r²SCAN+rVV10 predicts that SbN (space group Pnma) (no spin) has an average volume per atom of 18.9 Å³ per atom. HSE06 hybrid DFT predicts that Ag₁₆In₇B₈AsS₃₂ (space group I4̄, no. 82) has an average volume per atom of 20.3 Å³ per atom. HSE06 hybrid DFT predicts that MgAl₂SiN₄ (space group I4̄2m, no. 121) has an average volume per atom of 10.5 Å³ per atom. r2SCAN meta-GGA gives Sc2RuAl3 (space group P63/mmc) an average volume per atom of 17.2 Å³ per atom. GGA-PBEsol predicts that ZrNi₄In (space group F4̄3m, no. 216) has an average volume per atom of 13.3 Å³ per atom. r2SCAN meta-GGA predicts that Ba₄Pd₃ (space group I4̄3d, no. 220) has an average volume per atom of 33.8 Å³ per atom. r²SCAN+U predicts that Ba₃CdCr₄(PO₄)₈ (space group P1, no. 1) has an average volume per atom of 13.0 Å³ per atom. r²SCAN+rVV10 gives Bi₄GeSe₄ (space group P3̄m1, no. 164) an average volume per atom of 28.8 Å³ per atom.